a-InGaZnO4 (cooling rate 3 K/ps), O atom (bonded to 2 In and 1 Ga; 2.96 Å from the defect) at an O vacancy holding two H (charge 0; as two H on metals; the missing O was bonded to 2 In and 1 Zn; nearest metals In at 2.0 Å, In at 2.1 Å, Zn at 2.2 Å, Ga at 2.9 Å and Zn at 3.3 Å)
functional: r²SCAN
remark: not checked against measurements; a learned potential made the glass; with the core hole its sign may differ
initial-state O 1s core-level binding energy shift relative to the O average in the defect-free film: 0.14 eV
initial-state chemical shift of the O 1s XPS binding energy from the same atom's defect-free value: 0.34 eV